crystal  case  theory  remark  energy relative to the polar form [meV per 10-atom cell]
CuInP2S6-type monolayer CuInP2S6  at +4% biaxial strain, in a form with the mobile ion in the middle plane, moved towards the phosphorus, on the polar form's lattice  DFT-LDA  not checked against measurements  277.93